First-principles data

tetragonal Mg2Ba2Sb2O (space group I4/mmm, #139); r2SCAN meta-GGA; mean electron effective mass: 0.14 m_e
monoclinic Ga3Al3S6TeSe2 (space group Cm, #8), +1% (001) biaxial strain; HSE06 hybrid DFT; mean electron effective mass: 0.27 m_e
triclinic C16H30Si2 (space group P-1, #2), under 2 GPa; TASK (remark: doubtful); mean electron effective mass: 5.95 m_e
orthorhombic Mo3WS2Te6 (space group Imm2, #44), +1% (010) biaxial strain; rev-vdW-DF2; mean electron effective mass: 0.64 m_e
orthorhombic BeSiAs2 (space group Amm2, #38); r2SCAN meta-GGA (remark: doubtful: the gap is so narrow that the bands may be inverted); mean electron effective mass: 0.26 m_e
orthorhombic NbTaSc2O8 (space group Pnc2, #30), +1.2% (001) biaxial strain; r2SCAN meta-GGA (remark: doubtful); mean electron effective mass: 1.63 m_e
monoclinic Sc2GeO5 (space group C2/c, #15), +2% strain along [010], no Poisson relaxation; AM05; mean electron effective mass: 1.01 m_e
orthorhombic SnAuYS3 (space group Cmcm, #63); WC (remark: doubtful); mean electron effective mass: 0.42 m_e
triclinic C28H12F4N4O2S2 (space group P-1, #2), under 2 GPa; r²SCAN+D3(BJ) (remark: doubtful: the cell isn't fully relaxed); mean electron effective mass: 1.43 m_e
trigonal Cu3Lu3SeS5 (space group P31m, #157), applied [1-100]–[11-20] shear of +3%; r²SCAN+D4 (remark: doubtful); mean electron effective mass: 0.68 m_e
trigonal YCaNaF6 (space group P3, #143); DFT (PBEsol); mean electron effective mass: 0.57 m_e
monoclinic Al2Ga3N3P2 (space group Cm, #8); r2SCAN meta-GGA; mean electron effective mass: 0.21 m_e